Calculated properties

* La2Pt9Zn in Cmmm: r²SCAN absolute value of the nuclear quadrupole coupling constant of zinc 23.1 MHz, highest-frequency Zn NQR line 6.57 MHz
* Sc3IrIn3Sn2 in P-62m: r²SCAN absolute value of the nuclear quadrupole coupling constant of indium 284 MHz, highest-frequency In NQR line 47.2 MHz, electric field gradient (EFG) Vzz at tin nuclei -11.2 ×10²¹ V/m², EFG asymmetry (Sn) 0.00
* ZrPd5As in P4/mmm, tetragonal: r²SCAN absolute value of the nuclear quadrupole coupling constant of arsenic 54.8 MHz, highest-frequency As NQR line 27.4 MHz
* Rb3La2BiSe6 in C2/m, monoclinic: r²SCAN+rVV10 absolute value of the nuclear quadrupole coupling constant of bismuth 66.7 MHz, highest-frequency Bi NQR line 11.1 MHz
* VMn2Rh3 in Pmmm, orthorhombic: r²SCAN absolute value of the nuclear quadrupole coupling constant of manganese 7.52 MHz, highest-frequency Mn NQR line 2.13 MHz
* YFePdGe2 in I-4m2, tetragonal: r²SCAN absolute value of the nuclear quadrupole coupling constant of palladium 21.3 MHz, highest-frequency Pd NQR line 6.24 MHz, electric field gradient (EFG) Vzz at germanium nuclei 5.33 ×10²¹ V/m², EFG asymmetry (Ge) 0.67, absolute value of the nuclear quadrupole coupling constant of germanium 25.3 MHz, highest-frequency Ge NQR line 4.05 MHz
* CsK2CuS2 in Pnnm: r²SCAN+rVV10 absolute value of the nuclear quadrupole coupling constant of potassium 1.50 MHz, highest-frequency K NQR line 0.766 MHz, electric field gradient (EFG) Vzz at copper nuclei -10.7 ×10²¹ V/m², EFG asymmetry (Cu) 0.04, absolute value of the nuclear quadrupole coupling constant of copper 56.9 MHz, highest-frequency Cu NQR line 28.5 MHz
* Na2ScF5 in Cmcm: r²SCAN absolute value of the nuclear quadrupole coupling constant of scandium 20.3 MHz, highest-frequency Sc NQR line 4.16 MHz
* TaMoSe2S2 in P-6m2: r²SCAN+rVV10 absolute value of the nuclear quadrupole coupling constant of sulfur 5.33 MHz, highest-frequency S NQR line 2.67 MHz
* MgAgZnGa2 in Cmcm, orthorhombic: r²SCAN absolute value of the nuclear quadrupole coupling constant of gallium 15.9 MHz, highest-frequency Ga NQR line 8.37 MHz
* NaNiAl3Cl12 in P2_1/c, monoclinic: r²SCAN+U+rVV10 absolute value of the nuclear quadrupole coupling constant of nickel 4.83 MHz, highest-frequency Ni NQR line 2.69 MHz
* KGdPdO3 in C2/m, monoclinic: r²SCAN absolute value of the nuclear quadrupole coupling constant of gadolinium 334 MHz, highest-frequency Gd NQR line 178 MHz
* Ca2AuAl3 in P6_3/mmc, hexagonal: r²SCAN absolute value of the nuclear quadrupole coupling constant of aluminum 3.03 MHz, highest-frequency Al NQR line 0.905 MHz
* MgCu5Al2 in I4_1/amd, tetragonal: r²SCAN absolute value of the nuclear quadrupole coupling constant of aluminum 0.984 MHz, highest-frequency Al NQR line 0.272 MHz
* CsCu2TaSe4 in Ama2, orthorhombic: r²SCAN+rVV10 absolute value of the nuclear quadrupole coupling constant of tantalum 432 MHz, highest-frequency Ta NQR line 92.6 MHz
* Cs2ThPu3O12 in R-3, rhombohedral: r²SCAN+U absolute value of the nuclear quadrupole coupling constant of thorium 181 MHz, highest-frequency Th NQR line 54.3 MHz
* HfVCAs in P-3m1, trigonal: r²SCAN absolute value of the nuclear quadrupole coupling constant of vanadium 0.187 MHz, highest-frequency V NQR line 0.040 MHz, electric field gradient (EFG) Vzz at arsenic nuclei -6.78 ×10²¹ V/m², EFG asymmetry (As) 0.00, absolute value of the nuclear quadrupole coupling constant of arsenic 51.0 MHz, highest-frequency As NQR line 25.5 MHz
* Ta3VRu2 in P4/mmm, tetragonal: r²SCAN absolute value of the nuclear quadrupole coupling constant of ruthenium 46.6 MHz, highest-frequency Ru NQR line 14.0 MHz
* NaCaVO4 in Cmcm, orthorhombic: r²SCAN absolute value of the nuclear quadrupole coupling constant of calcium 1.61 MHz, highest-frequency Ca NQR line 0.345 MHz, electric field gradient (EFG) Vzz at vanadium nuclei 0.72 ×10²¹ V/m², EFG asymmetry (V) 0.38, absolute value of the nuclear quadrupole coupling constant of vanadium 0.902 MHz, highest-frequency V NQR line 0.190 MHz
* TlUVO6 in C2, monoclinic: r²SCAN absolute value of the nuclear quadrupole coupling constant of vanadium 7.16 MHz, highest-frequency V NQR line 1.49 MHz
* Zr2VAu in P4/mmm, tetragonal: r²SCAN absolute value of the nuclear quadrupole coupling constant of vanadium 4.41 MHz, highest-frequency V NQR line 0.944 MHz
* SrLa2In6 in P6/mmm: r²SCAN absolute value of the nuclear quadrupole coupling constant of lanthanum 8.21 MHz, highest-frequency La NQR line 1.76 MHz, electric field gradient (EFG) Vzz at indium nuclei 5.03 ×10²¹ V/m², EFG asymmetry (In) 0.30, absolute value of the nuclear quadrupole coupling constant of indium 94.0 MHz, highest-frequency In NQR line 15.5 MHz
* Sr2Pd6Ge3 in P-62m, hexagonal: r²SCAN absolute value of the nuclear quadrupole coupling constant of germanium 22.3 MHz, highest-frequency Ge NQR line 3.40 MHz
* La3NiGa3Sn2 in P-62m, hexagonal: r²SCAN absolute value of the nuclear quadrupole coupling constant of nickel 3.58 MHz, highest-frequency Ni NQR line 1.79 MHz, electric field gradient (EFG) Vzz at gallium nuclei -5.68 ×10²¹ V/m², EFG asymmetry (Ga) 0.76, absolute value of the nuclear quadrupole coupling constant of gallium 23.5 MHz, highest-frequency Ga NQR line 12.8 MHz